* Mn$_{5}$Ir$_{3}$N (P4/mmm, tetragonal): DFT-r2SCAN density 12.61 g/cm³, energy above competing phases 38 meV/atom, cohesive energy 5.15 eV/atom, states at Fermi level 0.66 per eV per atom
* RbAuTe$_{2}$ (P4/mbm, tetragonal): DFT-r2SCAN density 6.14 g/cm³, energy above competing phases -26 meV/atom, cohesive energy 2.81 eV/atom
* europium(II) telluride (EuTe) (P6$_{3}$/mmc, hexagonal): r2SCAN+rVV10 density 6.61 g/cm³, energy above competing phases 73 meV/atom, cohesive energy 4.35 eV/atom, states at Fermi level 0.14 per eV per atom; vs measured: EuTe (phase not stated): density 6.48 g/cm³ (298 K, cubic crystals)
* thorium oxydifluoride (ThOF$_{2}$) (P6$_{3}$/mmc, hexagonal): r2SCAN+rVV10 density 9.22 g/cm³, energy above competing phases -30 meV/atom, cohesive energy 7.15 eV/atom; vs measured: ThOF2 (phase not stated): density 9.1 g/cm³
* Ta$_{2}$O$_{3}$Cl$_{4}$ (C2/m, monoclinic): r2SCAN+rVV10 density 4.47 g/cm³, energy above competing phases 35 meV/atom, cohesive energy 5.71 eV/atom
* C14 TaMn$_{2}$, nonmagnetic calculation: DFT-r2SCAN density 12.54 g/cm³, cohesive energy 4.74 eV/atom, states at Fermi level 1.56 per eV per atom
* MgAu$_{2}$O$_{4}$ (I4$_{1}$/amd, tetragonal): DFT-r2SCAN density 7.91 g/cm³, energy above competing phases 69 meV/atom, cohesive energy 3.75 eV/atom
* Cs$_{4}$Ag$_{3}$InTe$_{4}$Cl$_{2}$ (C222, orthorhombic): DFT-r2SCAN density 5.21 g/cm³, energy above competing phases 30 meV/atom, cohesive energy 2.91 eV/atom
* UNi2Ga (P63/mmc): DFT-r2SCAN density 11.05 g/cm³, energy above competing phases 10 meV/atom, cohesive energy 4.77 eV/atom, states at Fermi level 0.72 per eV per atom
* Sc$_{4}$CuSb$_{4}$ (P-43m, cubic): DFT-r2SCAN density 5.67 g/cm³, energy above competing phases 44 meV/atom, cohesive energy 4.31 eV/atom, states at Fermi level 0.28 per eV per atom
* TiNiP (P-62m, hexagonal): DFT-r2SCAN density 6.15 g/cm³, energy above competing phases 41 meV/atom, cohesive energy 5.33 eV/atom, states at Fermi level 0.57 per eV per atom
* Co$_{7}$Ga (P-6m2, hexagonal): DFT-r2SCAN density 9.08 g/cm³, energy above competing phases 54 meV/atom, cohesive energy 4.48 eV/atom, states at Fermi level 0.76 per eV per atom
* Cm$_{2}$NiRu$_{3}$ (R-3m, rhombohedral): DFT-r2SCAN density 13.67 g/cm³, energy above competing phases -4 meV/atom, cohesive energy 5.44 eV/atom, states at Fermi level 0.89 per eV per atom
* MnRhO$_{3}$ (Pna2$_{1}$, orthorhombic): r2SCAN+U density 6.79 g/cm³, energy above competing phases 29 meV/atom
* TlFe$_{5}$Te$_{8}$ (P2, monoclinic): r2SCAN+rVV10 density 5.71 g/cm³, cohesive energy 3.33 eV/atom, states at Fermi level 0.179 per eV per atom
* La$_{3}$Ir$_{9}$Pb$_{2}$B$_{4}$ (C2/m, monoclinic), nonmagnetic calculation: DFT-r2SCAN density 14.61 g/cm³, cohesive energy 6.51 eV/atom, states at Fermi level 0.32 per eV per atom
* lithium thioantimonate (Li$_{3}$SbS$_{4}$) (P-43m, cubic): DFT-r2SCAN density 2.59 g/cm³, cohesive energy 3.36 eV/atom
* LuSbF$_{6}$ (P2$_{1}$/m, monoclinic): DFT-PBE density 6.26 g/cm³, energy above competing phases 50 meV/atom, cohesive energy 4.85 eV/atom
* Sr3Mn2Re2O12 (P21): r2SCAN+U density 6.16 g/cm³, energy above competing phases 7 meV/atom
* GeAs (P3m1): r2SCAN+D4 density 5.33 g/cm³, energy above competing phases 101 meV/atom, states at Fermi level 0.12 per eV per atom; vs measured: GeAs (tetragonal high-pressure phase (distorted NaCl), quenched, I4mm): density 6.1 g/cm³ (X-ray density)
* CaHfS$_{2}$ (P6$_{3}$/mmc, hexagonal): DFT-r2SCAN density 6.12 g/cm³, cohesive energy 5.50 eV/atom
* CoVSe$_{2}$ (P-4m2, tetragonal): DFT-r2SCAN density 5.16 g/cm³, energy above competing phases 107 meV/atom, cohesive energy 4.22 eV/atom, states at Fermi level 0.43 per eV per atom
* Zr4Pt2N (Fd-3m): DFT-r2SCAN density 10.43 g/cm³, energy above competing phases 1 meV/atom, cohesive energy 6.87 eV/atom, states at Fermi level 0.20 per eV per atom
* Ba$_{2}$BiO$_{3}$I (P4/nmm, tetragonal): r2SCAN+rVV10 density 6.60 g/cm³, energy above competing phases 82 meV/atom, cohesive energy 4.65 eV/atom
* vanadium(III) oxyfluoride (VOF) (Cm, monoclinic): r2SCAN+rVV10 density 4.41 g/cm³, energy above competing phases 10 meV/atom, cohesive energy 5.89 eV/atom, states at Fermi level 0.24 per eV per atom; vs measured: VOF (rutile, P42/mnm): density 4.41 g/cm³ (X-ray density, X-ray cell)
* Cu5Fe3S6Cl2 (P-4m2): DFT-r2SCAN density 4.22 g/cm³, energy above competing phases 13 meV/atom, cohesive energy 3.92 eV/atom
* Cs$_{3}$Ge$_{2}$Cl$_{9}$ (P3m1, trigonal): r2SCAN+rVV10 density 3.48 g/cm³, energy above competing phases -3 meV/atom, cohesive energy 3.29 eV/atom
* LuNiP (Pnma): DFT-PBE density 9.58 g/cm³, energy above competing phases 60 meV/atom, cohesive energy 5.27 eV/atom, states at Fermi level 0.10 per eV per atom
* YCoSi (P4/nmm, tetragonal), nonmagnetic calculation: DFT-r2SCAN density 5.55 g/cm³, cohesive energy 5.20 eV/atom, states at Fermi level 0.43 per eV per atom
* Ti$_{4}$V$_{3}$C$_{2}$N$_{5}$ (R-3m, rhombohedral): DFT-r2SCAN density 5.63 g/cm³, energy above competing phases 50 meV/atom, cohesive energy 6.56 eV/atom, states at Fermi level 0.43 per eV per atom
* Gd2PuO6 (Immm): DFT-r2SCAN density 9.40 g/cm³, cohesive energy 6.46 eV/atom
* BaGdScO4 (Cmcm): DFT-r2SCAN density 6.48 g/cm³, energy above competing phases -19 meV/atom, cohesive energy 6.63 eV/atom